{"formula": "surface decomposition of SiCl2I* to SiCl2* + I* on the Si termination of tetragonal-phase WSi2(112)", "xc": "harmonic transition-state theory on r2SCAN+rVV10//rev-vdW-DF2", "remark": "the same calculation in rev-vdW-DF2 missed its lab check on barriers; the saddle has no imaginary mode on a rigid slab; the surface itself rearranges", "log10 of the forward rate constant in s⁻¹ (200 °C)": 11.0, "log10 of the forward rate constant in s⁻¹ (300 °C)": 11.2, "log10 of the forward rate constant in s⁻¹ (400 °C)": 11.4, "log10 of the backward rate constant in s⁻¹ (300 °C, per site at unit coverages)": 6.4}
{"formula": "CH3C(CH)NC(ads) → CH3CCH(ads) + CN(ads) on mixed-terminated (Co/Si) CoSi(100)", "xc": "harmonic transition-state theory on RPBE//rev-vdW-DF2", "log10 of the forward rate constant in s⁻¹ (200 °C)": -0.4, "log10 of the forward rate constant in s⁻¹ (300 °C)": 1.9, "log10 of the forward rate constant in s⁻¹ (400 °C)": 3.5, "log10 of the backward rate constant in s⁻¹ (300 °C, per site at unit coverages)": 4.2}
{"formula": "adsorbate-free monoclinic HfO2(-111)", "case": "band of the symmetric Si-C stretch of CH3 bonded to Si (one mode per cell) at the reacting site after the step SiMe3(NMe2) → SiMe3* + NMe2*, computational cell 1.3 nm² in area", "xc": "GGA-PBEsol", "remark": "such values missed their lab check in r2SCAN+rVV10; the product may have lower forms", "harmonic wavenumber [cm-1]": 612}
{"formula": "wurtzite-structure AlN containing 16.7 at.% boron and 16.7 at.% yttrium relative to total cations", "case": "unstressed, disorder represented by a single Al32B8Y8N48 quasirandom cell", "xc": "r2SCAN+rVV10", "remark": "not checked against measurements", "lattice constant a [Å]": 3.218, "lattice constant c [Å]": 4.868}
{"formula": "diamond-cubic Ge", "sg": "Fd-3m", "case": "Ru on Ge's site, neutral", "xc": "r2SCAN meta-GGA", "displacement of Ru from the lattice site [Å]": 0.00}
{"formula": "amorphous indium gallium zinc oxide with an atomic ratio of In:Ga:Zn = 10:1:1", "case": "hydroxyl's O at interstitial H (charge +1)", "xc": "LAK ΔSCF on r2SCAN geometries", "remark": "a learned potential made the glass; some sites aren't minima in HSE06; some sites include a lasting rearrangement of the glass", "scatter (1σ) of the core-level O 1s binding-energy shift (over 15 sites) [eV]": 0.47}
{"formula": "the gas-phase dissociative ionization e⁻ + SiCl(SH) → Si(SH) + Cl⁺ + 2 e⁻", "xc": "B2GP-PLYP-D3(BJ)//ωB97X-D3(BJ)", "remark": "not checked against measurements", "thermochemical threshold energy at 0 K [eV]": 17.17}
{"formula": "gas-phase reaction Pt(MeCp)(CH3)3 → Pt(MeCp)(CH2)(CH3) + CH4", "xc": "PBE0-D3(BJ)", "remark": "not checked against measurements", "reaction enthalpy at 298 K [kJ/mol]": 90.2, "reaction entropy at 298 K and 1 bar [J/(mol K)]": 132}
{"formula": "low-density non-crystalline InGaZnO4 (mass density 4.75 g/cm³)", "case": "Ga atom (bonded to 4 O; 3.16 Å from the defect) at an O vacancy holding one H (charge -1; as H on metal; the missing O was bonded to 2 In, 1 Ga and 1 Zn; nearest metals Zn at 2.1 Å, Ga at 2.2 Å, In at 2.6 Å, Ga at 3.2 Å and In at 3.2 Å)", "xc": "r2SCAN meta-GGA", "remark": "not checked against measurements; a learned potential made the glass; it may ionize in a larger cell; metals trap two of the electrons, and in HSE06 such forms are almost never as stable as charge +1; includes a lasting rearrangement of the glass; without the cell's charged background, about 0.2 eV higher per unit of positive charge; with the core hole its sign may differ", "initial-state Ga 1s binding-energy shift (relative to its element's mean in the defect-free film) [eV]": -0.12, "initial-state Ga 1s binding-energy shift (relative to the same atom without the defect) [eV]": 0.12}
{"formula": "reaction Ir(CH2CHCH2)3(g) + 3/2 chd(g) → Ir(s) + 3/2 C6H6(g) + 3 CH3CHCH2(g)", "case": "chd: 1,3-cyclohexadiene", "xc": "RPBE//rev-vdW-DF2", "remark": "this method missed its lab check, putting depositions too far uphill", "electronic reaction energy [eV]": -3.04, "reaction free energy with each gas at 1 bar (200 °C) [eV]": -4.83, "reaction free energy with each gas at 1 bar (300 °C) [eV]": -5.18, "reaction free energy with each gas at 1 bar (400 °C) [eV]": -5.53}
{"formula": "rock salt AlN with Zn on 4.17% of the cation sites and Zr on 4.17% of the cation sites", "case": "stress-free, one quasi-random Al44Zn2Zr2N48 cell", "xc": "DFT-LDA", "remark": "the same calculation in r2SCAN+rVV10 missed its lab check", "energy relative to the wurtzite phase [meV per formula unit]": 211.1}
{"formula": "romarchite (SnO)", "case": "Pb_Sn", "xc": "r2SCAN+rVV10", "Bader charge of the Pb atom (defect charge 0) [e]": 1.22}
{"formula": "wurtzite GaN with Zn on 8.33% of the cation sites and Sn on 8.33% of the cation sites", "case": "stress-free, one quasi-random Ga40Zn4Sn4N48 cell", "xc": "GGA-PBEsol", "remark": "not checked against measurements", "static permittivity perpendicular to c (at fixed strain)": 10.92, "static permittivity along c (at fixed strain)": 12.40}
{"formula": "clean (111) facet of Cu", "case": "reaction Hf(NMe2)4 → C8H23HfN4* + H* (by C-H scission; Hf(NMe2)4 = tetrakis(dimethylamido)hafnium) at a full inhibitor layer of hexafluoroacetylacetone (enol) (bound by Hhfac → C5HO2F6* + ½ H2; 2.7 per nm²), supercell area 1.48 nm², p_gas = 10 Pa", "xc": "transition-state theory on rev-vdW-DF2//r2SCAN+rVV10", "remark": "not checked against measurements; assumes that the H is carried off; the inhibitors move aside, over an unknown barrier; with estimated vibrations", "log10 of the net rate per site in s⁻¹, ignoring competing reactions (150 °C)": -13.3, "log10 of the net rate per site in s⁻¹, ignoring competing reactions (250 °C)": -11.8, "log10 of the net rate per site in s⁻¹, ignoring competing reactions (350 °C)": -10.7}
{"formula": "gas-phase dissociation Ni(MeCp)⁺ → Ni + MeCp⁺", "xc": "ωB97M-V//ωB97X-D3(BJ)", "remark": "not checked against measurements; unsure, as CCSD(T) disagrees; a ground state's spin is unsure", "dissociation energy at 0 K [eV]": 4.08}
{"formula": "4H-SiC", "sg": "P63mc, No. 186", "case": "N_i, 4H host, defect charge -1", "xc": "r2SCAN meta-GGA", "Bader charge of C (one atom 1.4 Å from the defect's centre) [e]": -1.65, "Bader charge of Si (one atom 1.6 Å from the defect's centre) [e]": 2.81, "Bader charge of Si (one atom 1.9 Å from the defect's centre) [e]": 2.74, "Bader charge of Si (one atom 2.2 Å from the defect's centre) [e]": 2.77, "Bader charge of Si (one atom 2.3 Å from the defect's centre) [e]": 2.75, "Bader charge of C (one atom 2.3 Å from the defect's centre) [e]": -2.72}
{"formula": "vacancy-compensated La-doped HfO2 (monoclinic, P21/c) with 6.25% La on cation sites and 1.56% vacancies on O sites", "case": "+2% biaxial strain relative to the polar phase's (111) plane, lowest-energy orientation for this phase, one Hf30La2O63 SQS cell", "xc": "r2SCAN+rVV10", "mean Born effective charge of La [e]": 4.31, "mean Born effective charge of Hf [e]": 5.13, "mean Born effective charge of O [e]": -2.58}
{"formula": "coherent epitaxial Fe film on Ir(110)", "xc": "rev-vdW-DF2", "remark": "the same calculation in r2SCAN+rVV10 missed its lab check on wetting", "energy per atom to add monolayer 1 from the unstrained bulk metal (negative if it wets) [eV]": -0.50, "energy per atom to add monolayer 2 from the unstrained bulk metal [eV]": 0.33, "energy per atom to add monolayer 3 from the unstrained bulk metal [eV]": -0.02, "change in surface energy from the first monolayer, against the bulk metal [J/m²]": -0.76, "binding energy per atom of the first monolayer against free atoms (positive if bound) [eV]": 5.53, "energy per atom to bury the first monolayer under the substrate's top layer [eV]": 0.42}
{"formula": "gas-phase dissociative electron attachment e⁻ + Fe(C4H6)(CO) → Fe(CO)⁻ + 1,3-C4H6", "case": "ligand: butadiene", "xc": "B2GP-PLYP-D3(BJ)//ωB97X-D3(BJ)", "remark": "not checked against measurements", "thermochemical threshold energy at 0 K [eV]": 1.55}
{"formula": "CHC(ads) on CoAl(110), mixed Al–Co termination", "case": "slab area 0.91 × 10⁻¹⁴ cm² per cell", "xc": "r2SCAN+rVV10//rev-vdW-DF2", "remark": "not checked against measurements; the slab's lower magnetic state isn't used", "mean formation energy per adsorbate (1.1 per nm², against CH4(g) and H2(g)) [eV]": 2.58, "mean formation energy per adsorbate (4.4 per nm², against CH4(g) and H2(g)) [eV]": 2.37, "mean formation energy per adsorbate (5.5 per nm², against CH4(g) and H2(g)) [eV]": 2.63, "mean formation energy per adsorbate (6.6 per nm², against CH4(g) and H2(g)) [eV]": 2.83, "mean formation energy per adsorbate (7.7 per nm², against CH4(g) and H2(g)) [eV]": 3.13, "mean formation energy per adsorbate (8.8 per nm², against CH4(g) and H2(g)) [eV]": 3.42}
{"formula": "amorphous indium gallium zinc oxide with an atomic ratio of In:Ga:Zn = 1:2:1", "case": "O atom (neighbours Ga at 1.82 Å (which has 3 O), Ga at 1.91 Å (5 O), Zn at 1.94 Å (4 O); 3.12 Å from the defect) at an O vacancy (charge +1; the missing O was bonded to 1 In, 1 Ga and 1 Zn; nearest metals Ga at 1.9 Å, Zn at 2.3 Å, In at 2.5 Å, Ga at 3.2 Å and Zn at 3.2 Å)", "xc": "HSE06 on r2SCAN geometries", "remark": "not checked against measurements; a learned potential made the glass; this form is never the stable one in HSE06", "isotropic ¹⁷O hyperfine coupling [MHz]": -66.1, "principal ¹⁷O hyperfine value (smallest in size) [MHz]": -57.8, "principal ¹⁷O hyperfine value (middle in size) [MHz]": -58.2, "principal ¹⁷O hyperfine value (largest in size) [MHz]": -82.4}
{"formula": "selenium–niobium neutral-atom pair in isolation", "case": "best candidate found for the electronic ground state", "xc": "scalar-relativistic r2SCAN", "energy of the next electron configuration found above the lowest (0.3 Å apart) [eV]": 0.72, "energy of the next electron configuration found above the lowest (0.4 Å apart) [eV]": 0.72, "energy of the next electron configuration found above the lowest (0.45 Å apart) [eV]": 0.59, "energy of the next electron configuration found above the lowest (0.5 Å apart) [eV]": 0.40, "energy of the next electron configuration found above the lowest (1.1 Å apart) [eV]": 0.62, "energy of the next electron configuration found above the lowest (1.2 Å apart) [eV]": 0.13}
{"formula": "the gas-phase dissociative electron attachment e⁻ + SiClI2 → SiI2⁻ + Cl", "xc": "ωB97M-V//ωB97X-D3(BJ)", "remark": "not checked against measurements", "thermochemical threshold energy at 0 K [eV]": 1.16}
{"formula": "amorphous indium gallium zinc oxide with an atomic ratio of In:Ga:Zn = 4:2:3", "case": "In atom (bonded to 5 O; 3.92 Å from the defect) at an O vacancy (charge 0; the missing O was bonded to 2 In and 2 Zn; nearest metals In at 2.1 Å, Zn at 2.1 Å, Zn at 2.6 Å, In at 3.2 Å and In at 3.5 Å)", "xc": "r2SCAN meta-GGA", "remark": "not checked against measurements; a learned potential made the glass; it may ionize in a larger cell; includes a lasting rearrangement of the glass; with the core hole its sign may differ", "initial-state In 1s binding-energy shift (relative to its element's mean in the defect-free film) [eV]": 0.04, "initial-state In 1s binding-energy shift (relative to the same atom without the defect) [eV]": 0.14}
{"formula": "gaseous MoCp2H", "case": "name: bis(cyclopentadienyl)hydridomolybdenum", "xc": "ωB97M-V without VV10//ωB97X-D3(BJ)", "dipole moment [D]": 0.92}
{"formula": "amorphous SiO2 with 4.1×10¹⁴ OH/cm²", "case": "reaction O-H* + Ru(tmm)(CO)3 → O-Ru(CO)3(tmm·H)* (Ru(tmm)(CO)3 = tricarbonyl(trimethylenemethane)ruthenium) at a full inhibitor layer of (tert-butyl)(dimethylamino)dimethylsilane (bound by SiMe2(tBu)(NMe2) + H* → SiC6H15* + C2H7N; 2.1 per nm²), 1.45 nm² of surface per supercell", "xc": "ωB97M-V//r2SCAN+rVV10", "remark": "not checked against measurements; one patch of a glass that a learned potential made; the slab has a lower form", "reaction energy (from the separated reactants to the adsorbed products) [eV]": 0.02}
{"formula": "SeH(SH) → SeH + SH (gas phase)", "xc": "B2GP-PLYP-D3(BJ)//ωB97X-D3(BJ)", "remark": "not checked against measurements", "bond dissociation energy at 0 K [eV]": 2.27}
{"formula": "monoclinic ZrO2", "sg": "P21/c", "case": "Sb on Zr's site, charge +1, no free-carrier scattering, 1e20 defects/cm³, averaged over directions", "xc": "HSE06 (partly with r2SCAN force constants) + T-matrix and Boltzmann transport", "remark": "the same calculation in r2SCAN missed its lab check on dopants that give free carriers; the defect's scattering is probably a little low; the host's anharmonic force constants fit less well than usual", "lattice thermal conductivity at 300 K (with only the defect's force-constant change) [W/(m K)]": 9.25}
{"formula": "dissociative ionization of gaseous TeHCl into TeCl + H⁺ + 2 e⁻ by electron impact", "xc": "B2GP-PLYP-D3(BJ)//ωB97X-D3(BJ)", "remark": "not checked against measurements", "thermochemical threshold energy at 0 K [eV]": 16.05}
{"formula": "gas-phase dissociation Co(O)H2⁺ (rearranged) → Co(O)H⁺ (rearranged) + H", "xc": "ωB97M-V//ωB97X-D3(BJ)", "remark": "not checked against measurements; unsure, as CCSD(T) disagrees; the double hybrid and the other functionals disagree", "dissociation energy at 0 K [eV]": 3.71}
{"formula": "product complex for the gas-phase ligand-exchange reaction WOCl4 + AlH3 → WH(O)Cl3 + AlH2Cl", "case": "singlet spin state", "xc": "r2SCAN-D4//ωB97X-D3(BJ)", "remark": "not checked against measurements", "enthalpy at 298 K relative to the separated reactants [kJ/mol]": -164.1}
{"formula": "boron–barium neutral-atom pair in isolation", "case": "lowest state found, referenced to the free atoms", "xc": "scalar-relativistic r2SCAN", "remark": "not checked against measurements", "interaction energy (1.6 Å apart) [eV]": 3.992, "interaction energy (1.8 Å apart) [eV]": 0.754, "interaction energy (2 Å apart) [eV]": -0.838, "interaction energy (2.2 Å apart) [eV]": -1.804}